First-principles data

| crystal | method | mixing enthalpy (reference states: Pd and Pt, both in space group Fm-3m) [meV atom⁻¹] |
|---|---|---|
| L10 PdPt | SevenNet-0 (machine-learned potential) | -32.63 |